DFT results

Crystal & Space group & Theory & ΔE(VB1–VB2) [eV] \\
\hline
C16H24Br4N2Zn & P1 & r2SCAN+rVV10 & 0.01 \\
C$_{18}$H$_{36}$La$_2$O$_{18}$S$_6$ & P-1 & r2SCAN+rVV10 & 0.06 \\
HfO2 & Pca21 & r2SCAN & 0.03 \\
AgBr$_6$Cs$_2$Rh & Fm-3m & r2SCAN+rVV10 & 0.00 \\
LaN$_2$PaSe & I4mm & r2SCAN & 0.00 \\
C$_7$H$_4$BrN$_3$O$_2$ & P2$_1$/c & r2SCAN+rVV10 & 0.00 \\
PdScSe$_3$Y & Cmcm & r2SCAN & 0.12 \\
Al$_2$Ca$_5$Ge$_2$N$_8$ & Pbcn & r2SCAN & 0.00 \\
Tl2Tb2HfS6 & C2/m & r2SCAN+rVV10 & 0.66 \\
BeFr$_2$Te$_2$ & Ibam & r2SCAN+rVV10 & 0.04 \\
pyrite-type CdS$_2$ & - & r2SCAN & 0.00 \\
C$_{14}$H$_{12}$F$_{12}$I$_2$N$_2$ & P-1 & r2SCAN+rVV10 & 0.21 \\
Na4HgBi2 & R-3m & r2SCAN+rVV10 & 0.00 \\
Cs$_2$F$_{12}$In$_3$Tl & R-3m & r2SCAN & 1.38 \\
C$_9$H$_{12}$ClN$_3$O$_4$ & P-1 & r2SCAN+rVV10 & 0.00 \\
SSe$_3$TaTl$_3$ & R3m & r2SCAN+rVV10 & 0.24 \\
LiNa$_2$PSe$_4$ & I-4 & r2SCAN+rVV10 & 0.00 \\
BeBrI & Ima2 & r2SCAN+rVV10 & 0.18 \\
CaF$_6$RbSc & Imma & r2SCAN & 0.00 \\
Cl$_4$PdRb$_2$ & P4/mmm & r2SCAN+rVV10 & 0.00 \\
C16H20N6O8Zn & P-1 & r2SCAN+rVV10 & 0.00 \\
CdO$_6$SrTi$_2$ & C2/c & r2SCAN & 0.14 \\
C11H6F5NO2 & P-1 & r2SCAN+rVV10 & 0.07 \\
ordered SrSn$_{0.5}$Ge$_{0.5}$Te$_2$ & P2/m & r2SCAN+rVV10 & 0.63 \\